Relaxed structures from a DFT study of O on P's site at the P core of the 30° Shockley partial in InP (F-43m)

They can include metastable forms and reference structures, such as a clean host or a free molecule. Learned potentials proposed many of the starting structures, and made any amorphous part.

The defect in the dipole's cell (In288OP287, net moment 1 μB), relaxed in r2SCAN:
576
Lattice="22.3452 -20.4671 0.9988 21.172 20.4671 -0.9253 0 0 16.707" pbc="T T T"
P 13.009 9.777 -0.411
In 15.434 10.62 -0.28
In 29.914 10.684 -0.325
P 15.471 13.187 -0.255
P 17.885 6.376 -0.234
P 25.143 6.379 -0.191
In 20.302 7.221 -0.192
In 27.546 7.239 -0.247
P 20.287 9.779 -0.207
P 27.522 9.794 -0.245
In 22.701 10.632 -0.197
P 22.717 13.189 -0.156
In 17.897 14.036 -0.173
In 25.127 14.049 -0.186
In 25.208 3.824 -0.132
P 17.974 16.597 -0.08
P 25.171 16.604 -0.102
In 20.403 17.464 -0.052
In 15.756 0.409 0.048
In 22.928 0.412 0.02
P 13.392 -0.454 0.075
In 27.993 -2.987 0.236
In 13.51 -2.986 0.286
P 32.975 -3.749 0.374
In 32.95 -6.337 0.483
P 8.746 -7.242 0.645
In 11.152 -6.395 0.556
P 11.137 -3.859 0.604
In 6.396 -2.981 0.739
In 35.418 -2.949 0.842
P 6.619 -0.437 0.914
In 4.238 0.431 1.033
P 42.967 -0.444 1.101
In 40.574 0.424 1.159
P 35.634 -0.406 1.267
P 4.44 2.985 1.252
In 6.9 3.777 1.322
P 6.936 6.35 1.427
In 35.945 3.907 1.516
P 35.971 6.452 1.56
In 9.367 7.186 1.597
P 11.757 2.787 1.67
P 33.536 3.139 1.708
P 14.202 6.296 1.748
In 31.142 7.301 1.709
P 31.131 9.843 1.74
In 11.796 10.656 1.656
In 14.198 3.704 1.816
P 28.76 6.394 1.834
In 16.625 7.178 1.84
P 16.639 9.75 1.817
In 26.319 10.648 1.849
In 11.676 0.181 1.909
P 19.169 2.969 1.942
In 28.812 3.838 1.895
P 21.521 6.373 1.901
In 23.931 7.228 1.896
P 23.911 9.785 1.888
In 19.06 10.611 1.878
P 19.093 13.175 1.918
P 26.328 13.206 1.892
In 21.51 14.036 1.938
P 31.29 -0.454 2.024
P 26.421 2.969 1.96
In 21.581 3.817 1.965
P 21.579 16.596 2.031
In 23.997 17.464 2.008
P 24.17 -0.446 2.106
In 19.317 0.418 2.121
In 26.565 0.416 2.076
In 21.952 -16.624 2.249
P 16.92 -0.436 2.167
P 19.538 -17.484 2.294
P 22.012 -14.066 2.335
In 24.431 -13.218 2.34
In 21.994 -6.395 2.334
P 21.926 -3.841 2.254
In 17.079 -2.986 2.288
In 24.337 -2.998 2.266
In 33.534 0.669 2.262
In 17.208 -13.185 2.397
P 24.449 -10.658 2.369
P 17.204 -10.635 2.427
In 19.613 -9.792 2.374
In 26.872 -9.819 2.414
P 26.86 -7.256 2.381
P 19.583 -7.238 2.354
In 14.748 -6.385 2.449
P 14.685 -3.837 2.394
P 29.235 -3.842 2.356
In 31.657 -2.973 2.406
In 29.28 -6.405 2.456
P 31.729 -10.699 2.553
In 12.369 -9.788 2.57
P 12.35 -7.241 2.623
P 34.166 -7.229 2.597
In 7.558 -6.383 2.743
In 9.924 -2.868 2.66
O 9.893 -0.727 2.728
In 36.601 -6.412 2.821
P 7.563 -3.824 2.821
P 36.664 -3.847 2.911
In 39.115 -3.017 3.014
In 8.016 0.268 2.969
P 3.013 -0.444 3.092
In 0.619 0.429 3.15
P 39.376 -0.464 3.232
In 37 0.392 3.329
P 8.162 2.839 3.392
P 37.11 2.968 3.566
In 10.584 3.701 3.727
P 10.583 6.288 3.709
In 34.774 7.287 3.665
In 32.36 4.002 3.811
P 32.344 6.524 3.801
In 12.997 7.186 3.815
P 13.006 9.767 3.762
In 29.922 10.662 3.843
P 15.483 2.935 3.941
P 17.868 6.351 3.939
In 27.548 7.24 3.925
P 27.522 9.793 3.928
In 15.428 10.62 3.893
P 15.458 13.189 3.921
P 30.026 2.976 3.972
In 17.91 3.789 4.007
In 25.207 3.821 4.04
P 25.147 6.377 3.981
In 20.287 7.206 3.981
P 20.279 9.766 3.967
In 22.693 10.623 3.977
P 22.712 13.182 4.019
In 17.885 14.032 4.007
In 25.122 14.042 3.992
In 30.103 0.404 4.128
P 22.808 2.965 4.059
P 17.951 16.593 4.109
P 25.171 16.6 4.085
In 20.376 17.46 4.126
P 13.074 -0.461 4.188
P 27.729 -0.457 4.201
P 20.571 -0.442 4.191
In 15.528 0.379 4.169
In 22.964 0.413 4.185
P 23.144 -17.48 4.335
In 25.571 -16.626 4.337
In 20.71 -2.993 4.335
In 18.337 -16.623 4.392
P 25.636 -14.066 4.431
In 20.805 -13.21 4.427
P 23.209 -7.247 4.43
In 18.376 -6.393 4.445
P 25.564 -3.852 4.373
P 18.311 -3.843 4.367
In 27.981 -3.003 4.418
P 18.393 -14.063 4.472
In 28.067 -13.231 4.495
P 20.815 -10.651 4.46
P 28.094 -10.663 4.513
In 16.001 -9.793 4.526
In 23.231 -9.805 4.453
P 15.974 -7.246 4.515
In 25.628 -6.41 4.457
P 32.988 -3.747 4.549
In 13.459 -2.968 4.474
P 13.597 -10.641 4.624
In 30.521 -9.813 4.62
P 30.532 -7.234 4.564
In 11.114 -6.359 4.698
In 32.953 -6.337 4.658
P 8.732 -7.257 4.816
P 11.06 -3.789 4.753
In 6.407 -3.008 4.957
In 35.452 -2.99 5.006
P 6.699 -0.46 5.072
In 4.279 0.422 5.157
In 33.566 0.661 5.204
P 42.9 -0.446 5.283
P 35.812 -0.469 5.44
In 40.512 0.427 5.362
P 4.448 2.975 5.417
In 6.904 3.771 5.459
P 6.939 6.345 5.576
In 35.963 3.908 5.668
P 35.975 6.451 5.741
In 9.367 7.184 5.768
In 11.796 10.654 5.83
P 11.831 2.861 5.898
P 33.566 3.114 5.86
P 14.224 6.343 5.931
In 31.136 7.301 5.912
P 31.128 9.84 5.923
In 14.255 3.773 6.012
In 28.803 3.839 6.042
P 28.754 6.393 6.008
In 16.648 7.201 6.017
P 16.646 9.766 5.99
In 26.305 10.617 6.026
P 19.171 2.965 6.107
P 26.414 2.967 6.134
In 21.582 3.811 6.135
P 21.516 6.366 6.073
In 23.926 7.215 6.068
P 23.897 9.769 6.063
In 19.067 10.616 6.053
P 19.094 13.177 6.09
P 26.297 13.168 6.072
In 21.51 14.037 6.112
P 16.918 -0.442 6.218
P 31.454 -0.395 6.196
In 19.318 0.413 6.237
P 21.568 16.596 6.202
In 23.977 17.474 6.179
P 24.152 -0.45 6.297
In 26.54 0.414 6.281
In 21.936 -16.619 6.427
P 21.924 -3.842 6.438
In 17.091 -2.986 6.441
In 24.334 -3.001 6.446
In 12.085 0.34 6.443
P 19.521 -17.482 6.473
P 22.004 -14.061 6.511
In 24.422 -13.208 6.514
P 24.447 -10.648 6.545
P 19.583 -7.24 6.538
In 21.993 -6.397 6.515
P 14.708 -3.863 6.521
P 29.256 -3.822 6.53
In 17.211 -13.185 6.573
P 17.203 -10.635 6.61
In 19.613 -9.793 6.554
In 26.872 -9.809 6.591
P 26.866 -7.245 6.558
In 14.757 -6.411 6.603
In 29.289 -6.39 6.631
In 31.679 -2.931 6.575
P 31.729 -10.701 6.725
In 12.376 -9.822 6.715
P 12.362 -7.28 6.721
P 34.164 -7.231 6.773
In 7.527 -6.459 6.927
In 36.597 -6.412 7.007
P 7.525 -3.92 7.029
In 9.926 -3.115 6.955
P 36.649 -3.845 7.114
In 39.092 -2.998 7.2
P 2.996 -0.432 7.213
In 0.607 0.432 7.286
In 7.673 0.425 7.272
P 39.299 -0.44 7.443
In 36.912 0.468 7.575
P 8.093 2.948 7.591
P 9.929 -0.64 7.742
P 37.097 3.018 7.757
In 34.763 7.287 7.847
In 10.568 3.724 7.919
P 10.575 6.31 7.889
P 13.007 9.781 7.94
In 32.357 3.904 7.964
P 32.355 6.454 7.971
In 12.995 7.204 7.997
In 29.909 10.642 8.026
P 15.551 2.966 8.12
P 29.996 3.001 8.141
P 17.892 6.381 8.117
In 27.541 7.221 8.105
P 20.284 9.777 8.145
P 27.513 9.773 8.106
In 15.434 10.623 8.07
P 15.467 13.189 8.097
In 30.181 0.459 8.244
P 22.803 2.962 8.236
In 17.96 3.827 8.185
In 25.206 3.816 8.219
P 25.138 6.37 8.159
In 20.309 7.221 8.158
In 22.697 10.624 8.155
P 22.7 13.181 8.197
In 17.893 14.036 8.18
In 25.107 14.033 8.169
In 15.846 0.427 8.347
P 17.963 16.597 8.274
P 25.13 16.587 8.256
In 20.388 17.466 8.305
P 13.508 -0.491 8.404
P 20.524 -0.436 8.36
P 27.792 -0.438 8.358
In 22.927 0.408 8.364
P 23.141 -17.478 8.502
In 25.568 -16.62 8.501
P 18.295 -3.835 8.543
P 25.574 -3.842 8.549
In 20.698 -2.987 8.512
In 18.337 -16.614 8.577
P 25.634 -14.062 8.597
In 20.804 -13.205 8.608
P 20.818 -10.647 8.64
In 23.233 -9.801 8.632
P 23.215 -7.243 8.609
In 18.363 -6.39 8.623
In 25.633 -6.401 8.633
In 13.55 -3.039 8.633
In 27.992 -2.987 8.589
P 18.393 -14.056 8.654
In 28.069 -13.241 8.657
P 28.095 -10.67 8.683
In 15.988 -9.794 8.706
P 15.958 -7.243 8.697
P 30.53 -7.235 8.739
P 32.976 -3.749 8.727
P 13.576 -10.63 8.812
In 30.519 -9.813 8.793
In 32.95 -6.337 8.834
In 11.18 -6.567 8.862
P 11.232 -4.056 8.881
P 8.741 -7.289 8.993
In 6.351 -3.013 9.119
In 35.419 -2.947 9.195
P 6.391 -0.453 9.267
In 4.062 0.465 9.368
P 42.948 -0.442 9.458
In 40.558 0.425 9.513
P 35.638 -0.404 9.623
P 4.411 3.001 9.602
In 6.869 3.825 9.665
P 6.924 6.385 9.769
In 35.943 3.911 9.875
P 35.968 6.456 9.926
P 9.982 -0.637 9.987
P 11.898 2.927 10.045
In 9.363 7.202 9.95
In 11.797 10.664 10.009
P 33.535 3.14 10.064
P 14.247 6.382 10.104
In 31.141 7.292 10.065
P 31.132 9.832 10.098
In 14.309 3.822 10.178
In 28.81 3.833 10.25
P 28.758 6.389 10.189
In 16.669 7.226 10.196
In 23.934 7.224 10.25
P 16.656 9.786 10.171
P 23.907 9.779 10.241
In 19.077 10.63 10.233
In 26.314 10.63 10.202
P 26.313 13.184 10.241
P 19.186 2.974 10.294
P 26.418 2.967 10.314
In 21.594 3.82 10.317
P 21.526 6.376 10.254
P 19.096 13.19 10.272
In 21.512 14.043 10.295
P 31.291 -0.452 10.377
In 12.263 0.412 10.413
In 26.559 0.414 10.43
P 21.569 16.601 10.388
In 23.983 17.469 10.369
P 16.963 -0.431 10.492
P 24.161 -0.445 10.459
In 19.354 0.423 10.463
P 19.529 -17.483 10.647
In 21.94 -16.619 10.601
P 21.923 -3.838 10.611
In 17.106 -2.984 10.639
In 24.335 -2.997 10.62
In 33.536 0.669 10.622
P 22.007 -14.062 10.687
In 24.426 -13.212 10.692
P 24.447 -10.653 10.722
In 19.611 -9.791 10.731
P 26.859 -7.252 10.733
P 19.58 -7.236 10.711
In 21.992 -6.393 10.69
P 14.719 -3.856 10.744
P 29.235 -3.84 10.71
In 17.206 -13.184 10.755
P 17.2 -10.634 10.787
In 26.87 -9.814 10.762
In 14.756 -6.407 10.798
In 29.28 -6.403 10.808
In 31.657 -2.971 10.759
P 31.728 -10.686 10.903
In 12.377 -9.814 10.934
P 34.167 -7.223 10.95
In 9.979 -3.094 10.86
P 12.362 -7.271 10.985
In 7.543 -6.43 11.089
In 36.603 -6.408 11.175
P 7.572 -3.883 11.152
In 7.835 0.422 11.185
P 36.664 -3.844 11.266
In 39.114 -3.013 11.372
P 2.964 -0.439 11.471
In 0.582 0.434 11.519
P 39.381 -0.462 11.598
In 37.003 0.392 11.689
P 8.148 2.931 11.73
P 37.11 2.969 11.923
In 34.771 7.3 12.034
In 10.61 3.737 12.08
P 10.587 6.321 12.057
P 13.011 9.789 12.117
In 32.361 4.005 12.169
P 32.344 6.527 12.161
In 13.005 7.213 12.175
In 29.927 10.669 12.198
P 15.54 2.977 12.302
P 30.026 2.978 12.328
P 17.894 6.38 12.296
P 25.15 6.38 12.338
In 20.31 7.225 12.337
In 27.551 7.244 12.281
P 20.293 9.783 12.322
P 27.527 9.797 12.283
In 15.436 10.635 12.25
In 22.706 10.636 12.333
P 15.463 13.201 12.277
In 25.136 14.056 12.344
P 22.809 2.969 12.418
In 17.958 3.821 12.367
In 25.208 3.824 12.397
P 22.725 13.195 12.372
In 17.891 14.04 12.364
P 25.203 16.615 12.423
In 15.705 0.43 12.548
In 22.963 0.416 12.545
In 30.102 0.405 12.482
P 17.956 16.6 12.467
In 20.382 17.464 12.489
P 27.726 -0.456 12.555
P 13.3 -0.444 12.591
P 20.567 -0.435 12.559
P 23.13 -17.475 12.687
In 18.336 -16.622 12.75
In 25.553 -16.614 12.694
P 25.563 -3.851 12.728
P 18.311 -3.837 12.732
In 20.712 -2.987 12.695
P 18.394 -14.062 12.829
P 25.63 -14.056 12.784
In 20.806 -13.209 12.785
In 28.057 -13.212 12.849
P 20.816 -10.65 12.816
In 23.232 -9.804 12.81
P 23.209 -7.246 12.786
In 18.372 -6.39 12.804
In 25.629 -6.41 12.812
In 13.481 -2.994 12.807
In 27.98 -3.001 12.773
P 28.092 -10.649 12.864
In 15.998 -9.788 12.887
P 15.969 -7.24 12.881
P 30.533 -7.228 12.917
P 32.989 -3.744 12.904
P 13.59 -10.624 13.01
In 30.521 -9.805 12.974
In 11.123 -6.341 13.046
In 32.954 -6.334 13.012
P 11.071 -3.768 13.061
P 8.743 -7.25 13.167
In 6.448 -2.986 13.279
In 35.453 -2.989 13.362
P 6.726 -0.431 13.362
In 4.302 0.426 13.5
In 33.568 0.662 13.556
P 42.912 -0.444 13.671
In 40.522 0.427 13.732
P 35.813 -0.469 13.798
P 4.446 2.983 13.759
In 6.886 3.813 13.809
P 6.935 6.379 13.928
In 35.964 3.91 14.024
P 35.978 6.454 14.099
In 9.369 7.2 14.123
P 11.866 2.925 14.226
P 33.568 3.114 14.216
In 11.798 10.662 14.189
P 14.241 6.373 14.283
In 31.138 7.318 14.269
P 16.657 9.783 14.345
P 31.128 9.859 14.285
In 14.279 3.807 14.36
In 28.804 3.846 14.398
P 21.525 6.376 14.432
P 28.758 6.402 14.365
In 16.662 7.221 14.371
In 23.934 7.227 14.425
P 23.91 9.783 14.418
In 19.078 10.629 14.408
In 26.318 10.64 14.38
P 19.108 13.189 14.445
P 26.323 13.193 14.422
P 31.455 -0.394 14.55
P 19.179 2.973 14.477
P 26.416 2.971 14.491
In 21.589 3.819 14.497
In 21.525 14.048 14.467
In 24.015 17.481 14.526
P 16.932 -0.431 14.644
In 19.33 0.42 14.623
In 26.539 0.417 14.636
P 21.597 16.606 14.554
P 24.151 -0.447 14.656
In 12.08 0.39 14.674
P 19.524 -17.481 14.829
In 21.939 -16.62 14.788
P 21.923 -3.84 14.797
In 17.082 -2.981 14.804
In 24.334 -2.999 14.802
P 22.008 -14.062 14.868
In 17.213 -13.182 14.93
In 24.427 -13.209 14.877
P 24.451 -10.649 14.901
In 19.614 -9.791 14.91
P 19.581 -7.237 14.894
P 26.868 -7.246 14.913
In 21.993 -6.395 14.871
P 14.691 -3.845 14.892
P 29.257 -3.822 14.884
In 31.679 -2.93 14.929
P 17.204 -10.632 14.968
In 26.875 -9.81 14.951
In 14.747 -6.392 14.967
In 29.29 -6.39 14.987
P 31.731 -10.688 15.079
In 12.361 -9.757 15.092
P 12.331 -7.202 15.122
P 34.166 -7.225 15.129
In 7.552 -6.406 15.273
In 9.959 -2.922 15.257
In 36.6 -6.409 15.365
P 7.585 -3.865 15.355
P 36.652 -3.843 15.47
In 7.855 0.425 15.536
In 39.096 -2.998 15.558
P 3.079 -0.428 15.595
In 0.671 0.427 15.659
P 39.302 -0.441 15.805
P 10.12 -0.502 15.948
In 36.915 0.467 15.931
P 8.085 2.969 15.912
P 37.102 3.016 16.109
In 10.545 3.723 16.248
P 10.576 6.312 16.235
In 34.761 7.301 16.198
In 32.359 3.909 16.317
P 32.356 6.46 16.325
In 12.992 7.197 16.353
P 15.527 2.954 16.477
P 29.999 3.004 16.495
In 17.936 3.82 16.546
In 30.183 0.462 16.596
P 22.806 2.966 16.596
P 20.525 -0.435 16.739
P 27.795 -0.437 16.711
P 23.157 -17.48 16.858
In 18.342 -16.615 16.933
In 25.587 -16.632 16.862
P 18.287 -3.832 16.904
P 25.577 -3.843 16.903
In 20.692 -2.987 16.871
P 18.397 -14.058 17.007
P 25.643 -14.071 16.956
In 20.808 -13.206 16.963
In 28.078 -13.248 17.028
P 28.098 -10.675 17.045
P 20.822 -10.649 16.992
In 23.236 -9.802 16.987
P 23.217 -7.244 16.961
In 18.359 -6.386 16.978
In 25.635 -6.402 16.988
In 15.987 -9.783 17.061
P 15.952 -7.231 17.055
P 30.53 -7.236 17.095
P 13.573 -10.613 17.163
In 30.521 -9.815 17.152
